- hydroxylated monoclinic HfO2(-111), with 2.3 terminal OH and 2.3 bridging OH per nm², surface Hf atom (bonded to 6 O, and to I of the adsorbate; 1.5 Å below the adsorbate-free surface's top heavy atom) beside reacted HI (split into I (on Hf) and H (on O)), coverage 0.76 per nm²: r2SCAN ΔSCF on r2SCAN+rVV10 geometries (remark: its lab check passed, but had no case like this; other products may be lower; less sure for a transition metal in a compound) Hf 4f7/2 binding energy shift relative to the substrate peak 0.02 eV, initial-state contribution to the Hf 4f7/2 core-level shift relative to the substrate peak 0.08 eV, final-state contribution to the Hf 4f7/2 core-level shift relative to the substrate peak -0.06 eV
- Br⁻ formation from gaseous SiF2Br by electron-induced ion-pair dissociation, leaving SiF2⁺: B2GP-PLYP-D3(BJ)//ωB97X-D3(BJ) (remark: not checked against measurements) thermochemical threshold at 0 K 9.34 eV
- reaction Co(EtCp)* → Co(cyclo[C(CHCH3)CHCHCHCH])* + H* on Al/Co-terminated CoAl(110): RPBE//rev-vdW-DF2 (remark: this method puts whole depositions too far uphill; the program warned about an electronic state) reaction energy with each species adsorbed separately 0.31 eV
- Si(111) surface with each topmost Si atom bonded to one H atom, etch step (*Si)3Si• + HCl(g) → (*Si)3SiCl + H(g) (the dangling bond taking Cl from HCl), cell area 1.15 nm²: transition-state theory on r2SCAN+rVV10 (remark: this method missed its lab check on barriers; semilocal DFT tends to lower or remove radicals' barriers) log10 of the rate of passage through the TS in s⁻¹ per free site from the gas-phase reactant at 1 Torr and 25 °C -3.0, log10 of the rate of passage through the TS in s⁻¹ per free site from the gas-phase reactant at 1 Torr and 250 °C -0.1, log10 of the rate of passage through the TS in s⁻¹ per free site from the gas-phase reactant at 1 Torr and 600 °C 1.7, base-10 logarithm of the first-order rate constant in s⁻¹ for reaction of the adsorbed reactant at 25 °C 3.0, base-10 logarithm of the first-order rate constant in s⁻¹ for reaction of the adsorbed reactant at 250 °C 7.2
- clean NiAl(110), surface Ni atom (bonded to 6 Al and 4 Ni, and to C of the adsorbate; level with the adsorbate-free surface's top heavy atom; one of 2 alike) beside intact adsorbed W(CO)6, θ = 1.08 nm⁻²: r2SCAN ΔSCF on r2SCAN+rVV10 geometries (remark: its lab check passed, but had no case like this; at best metastable, as a reacted form is lower) Ni 2p3/2 core-level binding energy relative to E_F (calibrated against one experimental peak) 853.60 eV, Ni 2p3/2 binding energy shift relative to the substrate peak 0.73 eV, initial-state contribution to the Ni 2p3/2 core-level shift relative to the substrate peak 0.72 eV, final-state contribution to the Ni 2p3/2 core-level shift relative to the substrate peak 0.01 eV
- surface reaction CH2CH(CH2)O* + O* ⟶ CH2CH(CH)O* + OH* on the Ir(111) slab: harmonic transition-state theory on r2SCAN+rVV10//rev-vdW-DF2 (remark: the same calculation in rev-vdW-DF2 missed its lab check on barriers) log10 k_fwd (s⁻¹ per site, unit coverages) at 200 °C -0.4, log10 k_fwd (s⁻¹ per site, unit coverages) at 300 °C 2.0, log10 k_fwd (s⁻¹ per site, unit coverages) at 400 °C 3.6, log10 of the backward rate constant in site⁻¹ s⁻¹ at 300 °C and unit coverages 7.4
- *AlCl2F → *AlClF + *Cl on the Al/Ir-terminated IrAl(110) facet: optB88-vdW//rev-vdW-DF2 (remark: the same calculation in rev-vdW-DF2 missed its lab check) activation energy from the adsorbed reactant 0.38 eV, apparent activation energy relative to the gas-phase reactant -1.86 eV
- aqueous cleavage of the Si-O bond of Si(OH)2-O in the ring Si(OH)2O(SiH2O)3 (a cluster model of SiO2) by HF with H3O⁺, associative reaction path, 1 M etchant as a preformed complex, 3 added explicit waters: ωB97M-V/SMD//B3LYP-D4 (remark: this method missed its lab check) E_el(reactant complex) − E_el(separated reactants) -41.4 kJ mol⁻¹, electronic energy of the first transition state (Si–F bond formation with 3 hydrogen transfers) with respect to the isolated reactants -17.4 kJ mol⁻¹, E_el(adduct intermediate) − E_el(separated reactants) -60.1 kJ mol⁻¹, TS2 electronic energy referenced to the free reactants (Si-O bond-breaking step involving 2 H transfers) -15.0 kJ mol⁻¹, electronic energy of the exit-channel complex relative to the separated-reactant asymptote -61.0 kJ mol⁻¹
- near-interface N-Si2 dangling bond in the Si2N2O/Si(001) system, 0.9 Å into the amorphous Si2N2O from interface 1, total charge 0, reaction: N• + H2 → N-H + H: r²SCAN (remark: one path at one site in one model; the released atom ends up bonded, not free; an end point may not be fully relaxed; more than one step, with one saddle converged; the path dips below its start; only H's modes are counted; not checked against measurements) forward-barrier shift from zero-point motion with hydrogen -0.065 eV, zero-point energy of the transition state minus that of the reactant state, with deuterium -0.046 eV, change in reverse barrier height due to zero-point energy, H case -0.245 eV, zero-point shift of the backward barrier, ²H -0.173 eV, ΔE_ZPE (reaction, H) 0.179 eV, ΔZPE of reaction for D 0.127 eV
- LiF (100) surface, reaction Li* + F* + CH4(g) → Li vacancy + Li(CH3)(g) + HF(g) at a top Li atom (originally bonded to 5 F), 1.18 nm² supercell: RPBE//r2SCAN+rVV10 (remark: r2SCAN+rVV10 missed its lab check on which materials etch) ΔE_rxn per atom removed (overall reaction) 5.82 eV
- gaseous [InH2(NMe2)]2: PBE0-D3(BJ) total dipole moment 0.21 D, HOMO energy level -6.87 eV, theoretical HOMO-LUMO separation 6.31 eV, zero point energy 498.8 kJ mol⁻¹, entropy at 298 K and standard pressure 481 J/(mol K), ω of the strongest IR band (harmonic) 572 cm⁻¹
- hydroxylated β-Ga2O3(010), with 5.8 terminal OH and 5.8 bridging OH per nm², after replacing 11.6 OH per nm² by F, reaction OH(surface) + HF(g) → F(surface) + H2O(g), 1.37 nm² cell: HSE06//r2SCAN+rVV10 (remark: not checked against measurements; a rebuilt layer, which a real surface needn't reach) mean energy change of the reaction on going from zero to this coverage -0.15 eV, avg. reaction energy, initial coverage 8.7 nm⁻², final coverage as stated 0.24 eV
- EI fragmentation pathway ZnCl + e⁻ → Zn⁺ + Cl + 2e⁻ (gas phase): B2GP-PLYP-D3(BJ)//ωB97X-D3(BJ) (remark: not checked against measurements) thermochemical threshold at 0 K 11.39 eV
- bare Ru(0001), reaction Ru(EtCp)2 → C14H17Ru* + H* (by C-H scission; Ru(EtCp)2 = bis(ethylcyclopentadienyl)ruthenium) at a full inhibitor layer of acetic acid (bound by AcOH → C2H3O2* + ½ H2; 7.6 per nm²), 1.57 nm² cell, gas at 10 Pa: transition-state theory on rev-vdW-DF2//r2SCAN+rVV10 (remark: not checked against measurements; from a constrained structure, not a true saddle; the final products' energy is unknown; the inhibitors move aside, over an unknown barrier; with estimated vibrations) log10 of net reaction events per site per second at 150 °C, disregarding competing reactions -39.2, log10 of net reaction events per site per second at 250 °C, disregarding competing reactions -32.0, log10 of net reaction events per site per second at 350 °C, disregarding competing reactions -27.1
- CH2OH on CO-precovered Rh(111) (6.0 CO/nm²), supercell area of 1.01 nm²: RPBE//rev-vdW-DF2 (remark: the same calculation in rev-vdW-DF2 missed its lab check on clean surfaces) formation energy E_f with respect to gaseous CH4, H2O and H2 1.64 eV, change in adsorption energy relative to the clean surface (positive = weaker binding) -0.11 eV
- α-quartz SiO2, Mg–Al defect pair (MgSi–AlSi), defect charge -1, C1 point symmetry: r²SCAN average distance between the defect Al atom and 3 neighboring O atoms 1.712 Å, bond length r(O–O) in the defect center 1.519 Å, total magnetic moment (spin contribution) 0 μB